Simulation summary

DFT (r2SCAN) run on zinc-blende InP [F-43m], Ru on In's site, in its lowest form at each charge finished: lowest principal value of the elastic dipole (positive if it expands the crystal) (charge 0) = -9.4 eV, middle principal value of the elastic dipole (positive if it expands the crystal) (charge 0) = -8.8 eV, highest principal value of the elastic dipole (positive if it expands the crystal) (charge 0) = -3.6 eV
DD-r²SCAN run on GaSb, Si(Sb)-V(Sb), in its lowest form at each charge (remark: not checked against measurements) finished: lowest principal value of the elastic dipole (positive if it expands the crystal) (charge +2, Fermi level at the valence band top) = 4.3 eV, middle principal value of the elastic dipole (positive if it expands the crystal) (charge +2, Fermi level at the valence band top) = 4.4 eV, highest principal value of the elastic dipole (positive if it expands the crystal) (charge +2, Fermi level at the valence band top) = 5.1 eV
DD-r²SCAN run on wurtzite ZnO [P63mc], Nb on Zn's site, in its lowest form at each charge (remark: not checked against measurements) finished: lowest principal value of the elastic dipole (positive if it expands the crystal) (charge +3, Fermi level at the valence band top) = 13.1 eV, middle principal value of the elastic dipole (positive if it expands the crystal) (charge +3, Fermi level at the valence band top) = 20.7 eV, highest principal value of the elastic dipole (positive if it expands the crystal) (charge +3, Fermi level at the valence band top) = 20.7 eV
DFT (r2SCAN) run on monoclinic ZrO2 [P21/c], Cl on O's site next to Nb on Zr's site, in its lowest form at each charge (remark: the supercell may bias an open shell's anisotropy; not checked against measurements) finished: lowest principal value of the elastic dipole (positive if it expands the crystal) (charge +1, Fermi level at the valence band top) = -5.1 eV, middle principal value of the elastic dipole (positive if it expands the crystal) (charge +1, Fermi level at the valence band top) = 0.7 eV, highest principal value of the elastic dipole (positive if it expands the crystal) (charge +1, Fermi level at the valence band top) = 16.8 eV
DFT (r2SCAN) run on 4H-SiC, Cr(i) defect, in the lowest form on its migration path (remark: the supercell may bias an open shell's anisotropy; not checked against measurements) finished: lowest principal value of the elastic dipole (positive if it expands the crystal) (charge +1, Fermi level at the valence band top) = 4.0 eV, middle principal value of the elastic dipole (positive if it expands the crystal) (charge +1, Fermi level at the valence band top) = 15.5 eV, highest principal value of the elastic dipole (positive if it expands the crystal) (charge +1, Fermi level at the valence band top) = 15.5 eV
DD-r²SCAN run on cubic BAs, Be(B)-C(As), in its lowest form at each charge (remark: the pair may not be bound; not checked against measurements) finished: lowest principal value of the elastic dipole (positive if it expands the crystal) (charge -2, Fermi level at the valence band top) = -10.6 eV, middle principal value of the elastic dipole (positive if it expands the crystal) (charge -2, Fermi level at the valence band top) = -10.6 eV, highest principal value of the elastic dipole (positive if it expands the crystal) (charge -2, Fermi level at the valence band top) = -7.3 eV
hybrid DFT (HSE06) run on diamond cubic Si [Fd-3m], Ag on Si's site next to interstitial H, in its lowest form at each charge (remark: the spin is unsure) finished: lowest principal value of the elastic dipole (positive if it expands the crystal) (charge 0) = 6.8 eV, middle principal value of the elastic dipole (positive if it expands the crystal) (charge 0) = 6.8 eV, highest principal value of the elastic dipole (positive if it expands the crystal) (charge 0) = 12.5 eV
hybrid DFT (HSE06) run on ZrSiO4 [I41/amd], Al on Si's site next to interstitial H, in its lowest form at each charge (remark: the pair may not be bound; not checked against measurements) finished: lowest principal value of the elastic dipole (positive if it expands the crystal) (charge -2, Fermi level at the valence band top) = 6.7 eV, middle principal value of the elastic dipole (positive if it expands the crystal) (charge -2, Fermi level at the valence band top) = 10.5 eV, highest principal value of the elastic dipole (positive if it expands the crystal) (charge -2, Fermi level at the valence band top) = 26.8 eV
DFT (r2SCAN) run on α-Al2O3 [R-3c], Cl on O's site next to N on O's site, in its lowest form at each charge (remark: the supercell may bias an open shell's anisotropy; not checked against measurements) finished: lowest principal value of the elastic dipole (positive if it expands the crystal) (charge +1, Fermi level at the valence band top) = 15.3 eV, middle principal value of the elastic dipole (positive if it expands the crystal) (charge +1, Fermi level at the valence band top) = 19.0 eV, highest principal value of the elastic dipole (positive if it expands the crystal) (charge +1, Fermi level at the valence band top) = 31.3 eV
hybrid DFT (HSE06) run on β-Si3N4, C(N)-Ge(Si), in its lowest form at each charge (remark: not checked against measurements) finished: lowest principal value of the elastic dipole (positive if it expands the crystal) (charge +1, Fermi level at the valence band top) = -6.6 eV, middle principal value of the elastic dipole (positive if it expands the crystal) (charge +1, Fermi level at the valence band top) = 13.9 eV, highest principal value of the elastic dipole (positive if it expands the crystal) (charge +1, Fermi level at the valence band top) = 15.2 eV
DD-r²SCAN run on monoclinic HfO2 [P21/c], La(Hf)-W(Hf), in its lowest form at each charge (remark: the supercell may bias an open shell's anisotropy; not checked against measurements) finished: lowest principal value of the elastic dipole (positive if it expands the crystal) (charge -1, Fermi level at the valence band top) = 13.0 eV, middle principal value of the elastic dipole (positive if it expands the crystal) (charge -1, Fermi level at the valence band top) = 15.8 eV, highest principal value of the elastic dipole (positive if it expands the crystal) (charge -1, Fermi level at the valence band top) = 23.4 eV
DD-r²SCAN run on bixbyite Y2O3, vanadium on the yttrium site, in its lowest form at each charge (remark: the supercell may bias an open shell's anisotropy; not checked against measurements) finished: lowest principal value of the elastic dipole (positive if it expands the crystal) (charge -1, Fermi level at the valence band top) = -5.6 eV, middle principal value of the elastic dipole (positive if it expands the crystal) (charge -1, Fermi level at the valence band top) = -5.6 eV, highest principal value of the elastic dipole (positive if it expands the crystal) (charge -1, Fermi level at the valence band top) = -2.6 eV
DFT (r2SCAN) run on GaAs, Au(i) defect, in its lowest form at each charge finished: lowest principal value of the elastic dipole (positive if it expands the crystal) (charge +1, Fermi level at the valence band top) = 9.1 eV, middle principal value of the elastic dipole (positive if it expands the crystal) (charge +1, Fermi level at the valence band top) = 11.2 eV, highest principal value of the elastic dipole (positive if it expands the crystal) (charge +1, Fermi level at the valence band top) = 11.2 eV
hybrid DFT (HSE06) run on GaN, As(N)-Fe(Ga), in its lowest form at each charge (remark: not checked against measurements) finished: lowest principal value of the elastic dipole (positive if it expands the crystal) (charge 0) = 19.8 eV, middle principal value of the elastic dipole (positive if it expands the crystal) (charge 0) = 22.5 eV, highest principal value of the elastic dipole (positive if it expands the crystal) (charge 0) = 22.5 eV
DD-r²SCAN run on wurtzite AlN [P63mc], Li on Al's site next to Si on Al's site, in its lowest form at each charge (remark: not checked against measurements) finished: lowest principal value of the elastic dipole (positive if it expands the crystal) (charge 0) = -3.5 eV, middle principal value of the elastic dipole (positive if it expands the crystal) (charge 0) = 0.4 eV, highest principal value of the elastic dipole (positive if it expands the crystal) (charge 0) = 2.2 eV
DFT (PBEsol) run on zircon-type HfSiO4, Cl(O)-V(O), in the lowest form on its migration path (remark: not checked against measurements) finished: lowest principal value of the elastic dipole (positive if it expands the crystal) (charge +1, Fermi level at the valence band top) = -3.1 eV, middle principal value of the elastic dipole (positive if it expands the crystal) (charge +1, Fermi level at the valence band top) = 4.0 eV, highest principal value of the elastic dipole (positive if it expands the crystal) (charge +1, Fermi level at the valence band top) = 20.3 eV